[PBEsol ΔSCF on r²SCAN+rVV10 geometries] bare rutile TiO2(110), surface Ti atom (bonded to 5 O, and to Cl of the adsorbate; 1.3 Å below the adsorbate-free surface's top heavy atom; one of 2 alike) beside the adsorbed product of the step Si2Cl6 → SiCl3* + SiCl3* (SiCl3 = trichlorosilyl), coverage 0.87 per nm² (remark: its lab check passed, but had no case like this; the product may have lower forms; less sure, as electrons probably drifted into a level that the hole pulls down; less sure for a transition metal in a compound): core-level Ti 2p3/2 binding-energy shift (relative to the substrate's own line) = -0.09 eV